DFT results

yttrium- and cerium-doped Pca2_1 Hf0.5Zr0.5O2 with the two dopants on 6.25% and 3.12% of the cation sites respectively and 1.56% of the O sites vacant for charge compensation, no applied stress, one quasirandom Zr15Hf14Y2CeO63 supercell, single-domain homogeneous reversal, Pbcm-mediated, O crossing from one side of the cation planes to the other
functional: HSE06 on r2SCAN+rVV10 geometries
calculated band gap (at the transition state): 3.4 eV

dissociation of adsorbed SiCl2CH3 into adsorbed SiClCH3 and adsorbed Cl on the Ru/Si-terminated (110) surface of CsCl-type RuSi
functional: harmonic transition-state theory on r2SCAN+rVV10//rev-vdW-DF2
remark: the same calculation in rev-vdW-DF2 missed its lab check on barriers
log10 of the forward rate constant in s⁻¹ (200 °C): 4.5
log10 of the forward rate constant in s⁻¹ (300 °C): 6.0
log10 of the forward rate constant in s⁻¹ (400 °C): 7.0
log10 of the backward rate constant in s⁻¹ (300 °C, per site at unit coverages): 10.1

clean Si(001) 2×1, reaction H2O(g) → OH* + H* (dissociative adsorption; OH goes to the Si atom and H to the Ge atom) at the two atoms of one dimer (bare Si and bare Ge), surface cell area 2.36 nm²
functional: r2SCAN+rVV10
zero-point correction to the activation barrier (from the adsorbed state): -0.16 eV
zero-point correction to the transition-state energy (relative to the separated reactants): -0.05 eV
zero-point correction to the adsorption energy before reaction: 0.11 eV
zero-point correction to the reaction energy (from the separated reactants to the product): 0.01 eV

a-InGaZnO4 at a low density of 5.24 g/cm³, O atom (bonded to 3 In; 2.70 Å from the defect) at an O vacancy holding one H (charge +1; as H on metal; the missing O was bonded to 2 In and 1 Ga; nearest metals In at 2.0 Å, Ga at 2.0 Å, In at 2.1 Å, Ga at 3.0 Å and In at 3.5 Å)
functional: r²SCAN
remark: such values missed their lab check; a learned potential made the glass
quadrupole coupling C_Q of ¹⁷O: 5.93 MHz
field-gradient asymmetry η: 0.48

antipolar orthorhombic (Pbca) Hf0.5Zr0.5O2 with Gd on 6.25% of the cation sites and compensating vacancies on 1.56% of the O sites, clamped to the polar phase's (001) plane at 0% biaxial strain, in its own lowest orientation, one quasi-random Hf15Zr15Gd2O63 cell
functional: r2SCAN+rVV10
remark: not checked against measurements
energy relative to the polar Pca21 film: -10.7 meV per formula unit

Co/Si-terminated CoSi(100) with one Co atom 0.1 Å below the surface replaced by Zn
functional: BEEF-vdW on rescaled rev-vdW-DF2 geometries
remark: the same calculation in rev-vdW-DF2 missed its lab check on pure metals
segregation energy (from the like site 4.3 Å deep, negative if this site is favored): -1.58 eV

a-Al2O3 between two TiN(001) contacts (5.2 extra O/nm²), O atom (bonded to 3 Al at 1.77 to 1.90 Å; 2.4 Å from the defect's centre; 4.1 Å into the amorphous Al2O3 from the electrode's outer plane) at an O vacancy (3.8 Å into the amorphous Al2O3 from the electrode's outer plane) in a stack
functional: r2SCAN ΔSCF
remark: atoms' shifts narrowly missed their lab check; one small model of the interface; the stack has a lower, rebuilt form; the shift's zero is unsure by a few tenths of an eV
core-level O 1s binding-energy shift (relative to the mean line 3 to 5.5 Å from the metal in the amorphous Al2O3 without the defect): 0.90 eV

aluminum antimonide in F-43m, He interstitial at the (111) intrinsic stacking fault, charge state 0, relative to its most stable bulk site
functional: r2SCAN (VASP)
remark: not checked against measurements
site energy (12.9 Å from the fault's middle towards the cation face, beside 4 Sb): 0.187 eV

vacant O site in amorphous In–Ga–Zn oxide (In:Ga:Zn = 4:2:3), independent structural model 6 with 168 atoms
functional: HSE06 + transition-state theory with r2SCAN prefactors
remark: a learned potential made the glass; not checked against measurements; corrected for the glass's own relaxation
log10 of the defect's diffusivity in cm²/s (at 100 °C, Fermi level at the conduction band minimum, with trapping at charge 0): -17.6
log10 of the defect's diffusivity in cm²/s (at 200 °C, Fermi level at the conduction band minimum, with trapping at charge 0): -13.9
log10 of the defect's diffusivity in cm²/s (at 300 °C, Fermi level at the conduction band minimum, with trapping at charge 0): -11.7
log10 of the defect's diffusivity in cm²/s (at 400 °C, Fermi level at the conduction band minimum, with trapping at charge 0): -10.2

silicon-I, Sn_Si-N_i associate, charge 0, spin 1/2, about Cs symmetry, nucleus: N with 3 Si at 1.73 to 1.76 Å, part of the defect, 1.73 Å from the atom with the most spin
functional: DD-PBE0 on HSE06 geometries
remark: sensitive to the k-mesh
isotropic ¹⁴N hyperfine coupling a: 0.66 MHz
axial ¹⁴N hyperfine coupling b (A∥ = a + 2b): 0.48 MHz
quadrupole coupling eQVzz/h of ¹⁴N: -2.34 MHz
net spin on the atom (in its Voronoi cell): 0.009 electrons

polar orthorhombic (Pca21) ZrO2 with Ge on 12.5% of the cation sites, with the dopants clustered on neighbouring sites, stress-free, Zr28Ge4O64 cell
functional: r²SCAN
remark: not checked against measurements; uncertain, as one strain is very soft
Hill bulk modulus: 184 GPa
Hill shear modulus: 82 GPa

free pair of neutral krypton and strontium atoms, lowest state found, referenced to the free atoms
functional: scalar-relativistic MP2
remark: not checked against measurements
interaction energy (4 Å apart): 0.039 eV

free pair of neutral helium and sulfur atoms, lowest-lying state found, central collision (b = 0), energy in the centre-of-mass frame
functional: scalar-relativistic LDA
remark: not checked against measurements
distance of closest approach (at 1000 eV): 0.1761 Å
distance of closest approach (at 3000 eV): 0.0893 Å

Mo5Si3 in I4/mcm, Mo on Si's site, site of multiplicity 4 and symmetry 422
functional: PBEsol + dilute-defect thermodynamics
remark: not checked against measurements
effective (Arrhenius) formation energy at 300 °C (stoichiometric crystal): 2.25 eV
effective (Arrhenius) formation energy at 300 °C (0.2 at.% excess Mo): 0.92 eV
effective (Arrhenius) formation energy at 300 °C (0.2 at.% excess Si): 3.63 eV

wurtzite Al0.67Sc0.33N with Ga on 16.7% of the cation sites, (0001) film at -1% biaxial strain, one quasi-random Al24Sc16Ga8N48 cell
functional: r2SCAN+rVV10
effective coordination number of Al: 4.0
mean bond length of Al: 1.898 Å
effective coordination number of Sc: 4.0
mean bond length of Sc: 2.066 Å
effective coordination number of Ga: 4.0
mean bond length of Ga: 1.956 Å

the reaction Al(CH3)3I* → Al(CH3)2I* + CH3* on Al-terminated Al3Ta(110)
functional: RPBE//rev-vdW-DF2
remark: only an estimate, as no saddle converged
activation barrier from the adsorbed reactant: 0.45 eV

Ce-doped polar orthorhombic (Pca2_1) HfO2 with Ce on 12.5% of cation sites, the dopants filling adjacent cation planes normal to the polar phase's c axis in turn, variable-cell relaxation to zero stress, Hf28Ce4O64 supercell
functional: r²SCAN
lattice constant a: 5.288 Å
lattice constant b: 5.089 Å
lattice constant c: 5.118 Å

initially bare Ru(0001), after adsorbing 4.0 N per nm², 0.76 nm² cell
functional: RPBE//r2SCAN+rVV10
remark: r2SCAN+rVV10 missed its lab check on level shifts
work function: 5.12 eV
change in work function from the unmodified surface: 0.33 eV

Sn-substituted ZrO2 with the tetragonal P42/nmc structure and an Sn cation fraction of 6.25%, fully relaxed, single Zr30Sn2O64 SQS
functional: LDA
remark: not checked against measurements
mean optical permittivity: 5.56

gaseous InMeF(dmp), name: (3-dimethylaminopropyl)fluoro(methyl)indium
functional: r2SCAN-D4//ωB97X-D3(BJ)
remark: not checked against measurements; the ion is at best metastable; a dipole-bound anion wouldn't show in this basis
adiabatic electron affinity (the anion is rearranged): -0.02 eV

the gas-phase dissociation RuI4 → RuI3 + I
functional: CCSD(T)//ωB97X-D3(BJ)
remark: not checked against measurements; includes a large, rough spin-orbit shift
bond dissociation energy at 0 K: 1.73 eV

GaEt3 adsorbed on bare CoSi2(111), ending in a Si-Co-Si trilayer, molecularly adsorbed at 0.91 per nm²
functional: vdW-DF2
remark: not checked against measurements; at best metastable, as a reacted form is lower in r2SCAN+rVV10
adsorption energy (negative if bound): -0.68 eV

LiTl in Pm-3m, r2SCAN structure
functional: r2SCAN + Boltzmann transport with a constant mean free path
remark: this method missed its lab check; the bands' parts of the mean Hall coefficient nearly cancel, so unequal scattering could change even its sign
apparent carrier density from the size of the mean Hall coefficient at 295 K: 56.4 ×10²² cm⁻³
Hall mobility at 295 K per nm of mean free path: 0.128 cm²/(V s)

bixbyite indium oxide, N_i defect, C1-symmetric defect with net charge +2
functional: RPBE at r2SCAN's lattice
mean distance from N to 2 O neighbours (for the defect's N): 1.359 Å

two-dimensional MoS2 monolayer, one impact of a neutral 25 eV Ar atom, incident along the normal, aimed at a point 0.1 Å from the middle of the widest gap between the top atoms, on a line that passes 1.73 Å from S at the top and 1.87 Å from S at the top, slab at 0 K
functional: r2SCAN molecular dynamics
remark: not checked against measurements; one trajectory, not a mean
kinetic energy of the reflected Ar: 5.10 eV
share of its energy that the reflected Ar keeps: 20.4 %
exit angle of the reflected Ar (from the normal): 22 degrees
scattering angle of the reflected Ar (from its incident direction): 158 degrees

amorphous indium gallium zinc oxide with an atomic ratio of In:Ga:Zn = 5:1:6, In atom (bonded to 4 O; to 5 O without the defect; 2.40 Å from the defect) at an O vacancy (charge 0; the missing O was bonded to 1 In, 1 Ga and 1 Zn; nearest metals Ga at 1.5 Å, Zn at 1.7 Å, In at 2.4 Å, Zn at 3.2 Å and In at 3.7 Å)
functional: r²SCAN
remark: such values missed their lab check, which had only other elements; a learned potential made the glass
quadrupole coupling C_Q of ¹¹⁵In: -282 MHz
field-gradient asymmetry η: 0.59

pair of bare W(110) and, as its reference, amorphous SiO2 with 4.1 OH/nm², initial uptake of bis(cyclopentadienyl)dimethylhafnium with no inhibitor, partial pressure of the precursor: 10 Pa
functional: transition-state theory on r2SCAN+rVV10 (no better than guessing on published processes)
remark: this method missed its lab check on sticking probabilities; first steps on ideal surfaces, not a film's selectivity; one patch of a glass that a learned potential made; the slab has a lower form; this approach missed its lab check on selectivity; uptake on W(110) may be too high
log10 of the uptake rate on W(110) over that on SiO2 (150 °C): 0.0
log10 of the uptake rate on W(110) over that on SiO2 (250 °C): 0.0
log10 of the uptake rate on W(110) over that on SiO2 (350 °C): 0.3

monoclinic zirconia, V_O defect, lowest-energy configuration for each charge state
functional: HSE
remark: not checked against measurements
lowest principal value of the elastic dipole (positive if it expands the crystal) (charge 0): -2.2 eV
middle principal value of the elastic dipole (positive if it expands the crystal) (charge 0): -0.2 eV
highest principal value of the elastic dipole (positive if it expands the crystal) (charge 0): 0.1 eV

gas-phase dissociative ionization e⁻ + Al(tBu)3 → Al(tBu)2⁺ + tBu + 2 e⁻
functional: B2GP-PLYP-D3(BJ)//ωB97X-D3(BJ)
remark: not checked against measurements
thermochemical threshold energy at 0 K: 8.58 eV

OH-terminated α-cristobalite SiO2(101) bearing 4.9 single Si–OH groups per square nanometer, Ta atom (in C10H29N4Ta; bonded to 4 N, and to O of the surface) of reacted Ta(NtBu)(NMe2)3 (turned into C10H29N4Ta (with H2 from the slab, on O)), θ = 0.61 nm⁻²
functional: PBEsol ΔSCF on r2SCAN+rVV10 geometries
remark: its lab check passed, but had no case like this; its calibration, in a metal, may not carry over; other products may be lower; less sure for a transition metal in a compound
core-level Ta 4f7/2 binding energy (from the vacuum level of the adsorbate-free surface, calibrated to one measured line): 30.04 eV

antipolar Pbca phase of HfO2 with 3.12% cation-site V and 1.56% anion-site N substitution, fully relaxed, single Hf31VO63N SQS
functional: r2SCAN+rVV10
effective coordination number of V: 3.6
mean bond length of V: 1.858 Å
effective coordination number of Hf: 6.8
mean bond length of Hf: 2.133 Å
effective coordination number of O: 3.5
mean bond length of O: 2.129 Å

InP in P63mc, inclusion of four cubically stacked layers on (0001), both faces together, repeated every 55 Å
functional: HSE06 on r2SCAN geometries
remark: not checked against measurements; a shift away from the gap comes only from the repetition
calculated band gap narrowing: 0.027 eV
valence band edge relative to the perfect crystal's: -0.005 eV
conduction band edge relative to the perfect crystal's: -0.032 eV